r2SCAN+rVV10 predicts that the reaction Ge-H* + HfCl4 → Ge-HfCl3* + HCl on Ge(100)-(2×1) with two H per dimer, one on each dimer atom (1.28 nm² cell) has a length of the new Hf-Ge bond in the product of 2.65 Å.